Calculated properties

According to TASK, near-interface V_Ga, fully strained (pseudomorphic) Al₀.₅Ga₀.₅N on GaN(0001) (6.2 Å deep in GaN from interface 1, the Ga-polar (0001) face of GaN in contact with Al₀.₅Ga₀.₅N, 4-fold N coordinated) (remark: one site in one model; a broken-symmetry spin state; the same calculation in HSE06 missed its lab check) has an effective correlation energy U (negative for negative-U behavior), charge state 0 of 0.81 eV.
At the HISS level, a near-interface hydrogen interstitial in HfO₂/SiO₂/strained Si₀.₇₅Ge₀.₂₅(001) (lattice-matched in plane to Si) (0.6 Å into the amorphous SiO2 from interface 4, the lower (001) face of Si0.75Ge0.25 against SiO2, bonded to 2 Si at charge +1, bonded to 1 Si at charge -1) (remark: one site in one model; its depth differs with its charge; the same calculation in HSE06 missed its lab check) shows an effective correlation energy U (negative for negative-U behavior), charge state 0 of 0.55 eV.
According to HSE06, interstitial C near the a-HfO₂/a-InGaZn₄O₇ interface (1.1 Å into the amorphous InGaZn4O7 from interface 2, bonded to 3 O at charge +4, bonded to 1 In + 2 O at charge 0) (remark: one site in one model; not converged with the cell's size; an unsure charge correction; its depth differs with its charge; this method missed its lab check) has an effective correlation energy U (negative for negative-U behavior), charge state +3 of -2.34 eV.
At the HSE06 level, a silicon vacancy (V_Si) in the vicinity of the Si(001)-Si₂N₂O interface (d = 0.9 Å into Si from interface 1, site coordinated by 2 N and 2 Si atoms) (remark: one site in one model; a nearby site is lower; a lower state of another sort isn't counted; includes a wider rearrangement of the stack; the carrier is trapped on other atoms nearby; its rebonding leaves an atom further out short of a bond; not converged with the cell's size; this method missed its lab check) shows an effective correlation energy U (negative for negative-U behavior), charge state -2 of 0.51 eV.
At the TASK level, an O vacancy near the interface of m-HfO₂(001) on a-SiO₂ (interface 2 + 0.8 Å into m-HfO₂, 2 hafnium neighbours) (remark: one site in one model; a lower state of another sort isn't counted; the same calculation in HSE06 missed its lab check) shows an effective correlation energy U (negative for negative-U behavior), charge state +1 of 0.59 eV.
At the TASK level, In_P defect close to the pseudomorphic In₀.₅Ga₀.₅As-on-InP(001) interface (5.2 Å from the interface 1 plane, in InP, coordinated to 4 In) (remark: one site in one model; the same calculation in HSE06 missed its lab check) shows an effective correlation energy U (negative for negative-U behavior), charge state 0 of 0.35 eV and an effective correlation energy U (negative for negative-U behavior), charge state -1 of 0.43 eV.
According to TASK, interstitial O near the a-ZrO₂/a-Al₂O₃ interface (charge-dependent bonding (+2: 2 Al + 1 O, -2: 4 Al), 4.9 Å within a-Al₂O₃ from interface 1) (remark: one site in one model; not converged with the cell's size; the same calculation in HSE06 missed its lab check) has an effective correlation energy U (negative for negative-U behavior), charge state +1 of 0.48 eV.
At the HISS level, interstitial O near the interface of SiO₂ on the polar faces of Al₀.₂₅Ga₀.₇₅N (0.5 Å into the amorphous SiO2 from interface 2, the N face, (000-1), of Al0.25Ga0.75N against SiO2, bonded to 1 Ga + 1 Si at charge +2, bonded to 1 Ga + 1 Si at charge -2) (remark: one site in one model; includes a wider rearrangement of the stack; the defect moves or rebonds away from this site; not converged with the cell's size; the same calculation in HSE06 missed its lab check) shows an effective correlation energy U (negative for negative-U behavior), charge state +1 of 0.73 eV.